Simulation summary

Pd3Mg2In (P-3m1) by OFR2 → mean density of states in a window of roughly ±0.4 eV centred on EF 0.381 states/eV per atom, alloy formation enthalpy from the Pm-3m parent compounds PdIn and PdMg -39.89 meV/atom